PBEsol run on amorphous SiO2 surface carrying 4.1 × 10¹⁴ OH/cm², band of the Si-O stretch of OH bonded to Si (the lower in wavenumber of 2 such; 2 modes per cell) at the reacting site after the step O-H* + SiMe3(OEt) → O-SiMe2(OEt)* + CH4, 1.5 nm² surface cell (remark: one small patch, and a learned potential made the glass; the product may have lower forms) finished: average length of the stretching bonds = 1.632 Å